{"formula": "La2RhPtP2", "sg": "P-6m2", "xc": "DFT (PBEsol)", "C33 [GPa]": 161.2, "C44 [GPa]": 42.86, "Hill-averaged Poisson ratio": 0.342, "aggregate compressional wave velocity V_P [km s⁻¹]": 4.624, "shear sound speed (polycrystalline) [km s⁻¹]": 2.265, "Debye characteristic temperature from elastic data [K]": 277.7}
{"formula": "LuCuSrSe3", "sg": "#63", "xc": "hybrid DFT (HSE06)", "calculated band-gap energy [eV]": 1.87}
{"formula": "AlB3PAs3", "sg": "Pm", "case": "neutral As vacancy (site 2 of 3), 32-atom cell", "xc": "DFT (PBEsol)", "near-Fermi-level density of states (DOS, window half-width ≈ 0.4 eV) [states/eV per atom]": 0.119}
{"formula": "MgLaSn6", "sg": "P4/mmm", "case": "neutral Mg-on-La antisite, 32-atom cell", "xc": "hybrid DFT (HSE06)", "near-Fermi-level density of states (DOS, window half-width ≈ 0.4 eV) [states/eV per atom]": 0.396}